Simulation summary

r2SCAN + SOC run on yttrium pyrogermanate (Y2Ge2O7) (P43212, #96), p-type carriers (remark: The holes are so heavy that they may hop rather than move in bands, which the calculation assumes) finished: maximum PF/τ at 900 K = 8.5 ×10¹⁰ W/(m K² s)
r2SCAN with HSE06 band edges run on Mg2TiO4 (P4122), Ti vacancy finished: ε(+2/+1) − Ev = 0.86 eV, Ec − ε(+2/+1) = 4.37 eV
r2SCAN+U run on Ba2Fe3O8 (P-1) finished: electron DOS mass mde = 7.1 m₀, effective DOS Nc (T = 300 K) = 4.7e+20 cm^-3, energy separation to the next conduction band of the same spin = 0.01 eV, effective mass of holes = 3.5 m₀, DOS effective mass m*_DOS (holes) = 5.5 m₀, effective density of states in the valence band at room temperature = 3.2e+20 cm^-3
r2SCAN with HSE06 band edges run on PbAs2O6 (P-31m, #162), W atom occupying an As lattice site (W_As) finished: ε(+1/0) − Ev = 2.34 eV, Ec − ε(+1/0) = 1.52 eV, ε(0/-1) − Ev = 3.38 eV, Ec − ε(0/-1) = 0.48 eV